First-principles data

r2SCAN meta-GGA gives the (1 0 1) face of orthorhombic O5 Ru1 Sr2 in Pnma, orthorhombic (2 O termination above Sr, O and Sr$_{2}$RuO$_{3}$) a local magnetic moment of the topmost Ru atoms of 0.45 Bohr magnetons.
r2SCAN meta-GGA predicts that the (30-1) surface of Fe2InO4 in P2/c (ending in O (out of InO2) over Fe, O (out of InO2), Fe, O, InO (out of InO2), O, Fe, O, InO (out of InO2) and O) has a vertical relaxation of surface oxygen (negative towards the centre of the slab) of -0.17 Å.
r2SCAN+rVV10 with HSE06 band edges gives interstitial hydrogen in orthorhombic Cd2 Se3 Zn1 in Imm2, orthorhombic a (−1/+1) transition level above the valence band of 1.49 eV and a (−1/+1) transition level below the conduction band of 0.22 eV.
r2SCAN with HSE06 band edges predicts that an oxygen vacancy in monoclinic Li4 O5 Se1 in C2/c, monoclinic (8f site at (0.18, 0.33, 0.66)) (remark: further charges may be stable) has a PL band width W(300 K) for electron capture by the +1 state of 0.80 eV.
r2SCAN with HSE06 band edges predicts that a sulfur vacancy in tetragonal La4 O7 S3 Si2 in I4$_{1}$/amd, tetragonal (4a position with (x, y, z) = (0, 0.75, 0.12)) (remark: further charges may be stable) has a number of singly occupied orbitals in the +2 charge state of 0.00, a number of singly occupied orbitals in the +1 charge state of 1 and a number of singly occupied orbitals in the 0 charge state of 0.00.
r2SCAN+rVV10 predicts that a random solid solution of AgAl$_{0.9}$In$_{0.1}$Te$_{2}$ in I-42d, tetragonal has a formation enthalpy of -0.39 eV atom⁻¹.
r2SCAN+rVV10 with HSE06 band edges predicts that I on Te's site in Ca5MgTe6 in C2/m (site 4i at 0.26 0 0.74) has a (0/+1) donor level above the valence band of 2.35 eV and a (0/+1) donor level below the conduction band of 0.03 eV.
r2SCAN with HSE06 band edges gives a gallium dopant on a titanium site in rhombohedral Al2 Mg1 O6 Ti1 in R3, rhombohedral (remark: further charges may be stable) a PL band width W(300 K) for electron capture by the 0 state of 0.75 eV.
r2SCAN meta-GGA predicts that a boron–boron defect pair (B$_{\mathrm{Si}}$–B$_{\mathrm{Si}}$) in quartz (silicon(IV) oxide) in P3$_{2}$21, trigonal (remark: the host may rearrange around B_Si–B_Si(0)) has a (−1/0) acceptor level above the valence band of 2.22 eV.
r2SCAN+rVV10 predicts that the (0 1 1) face of triclinic tin(II) sulfate in P-1, triclinic (Sn termination above 2 O) has a vertical relaxation of surface tin (negative towards the centre of the slab) of -0.33 Å.
r2SCAN meta-GGA predicts that the (1 1 1) face of half-Heusler TaRuSb (Sb termination above Ru) has a WF of 4.67 eV.
r2SCAN with HSE06 band edges gives a fluorine dopant on a sulfur site in cubic S4 Sc2 Zn1 in Fd-3m, cubic a (0/+1) donor level above the valence band of 1.55 eV and a (0/+1) donor level below the conduction band of 0.02 eV.
r2SCAN meta-GGA predicts that the (1 0 0) face of cubic Rh1 Sn1 Ta1 in F-43m, cubic (a half-occupied layer of Rh termination above TaSn, from the bulk band edges) has an electron affinity of 3.63 eV.
r2SCAN with HSE06 band edges predicts that a sulfur antisite on the antimony site in orthorhombic Co1 S3 Sb1 in Pnma, orthorhombic (optimal growth conditions for forming the defect) (remark: further charges may be stable) has a defect formation energy of the -1 charge state for E$_{F}$ at the valence band edge of 1.89 eV.
r2SCAN meta-GGA predicts that an oxygen–germanium defect pair (O$_{\mathrm{i}}$–Ge$_{\mathrm{Y}}$) in cubic yttrium sesquioxide (remark: the host may rearrange around Ge_Y–O_i(+3)) has a pair binding energy for (Ge$_{\mathrm{Y}}$-O$_{\mathrm{i}}$)[+3] formed from Ge$_{\mathrm{Y}}$[+1] + O$_{\mathrm{i}}$[+2] (positive = bound) of 0.48 eV.
HSE06 hybrid DFT predicts that monoclinic Au1 Br1 Te1 in P2$_{1}$/c, monoclinic has a calculated E$_{g}$ (1L) of 1.96 eV.